First-principles data

Sr2Cu2ZnO2S2 (space group I4/mmm), (100) surface, 7.9 Å film
functional: PBEsol
EA: 3.36 eV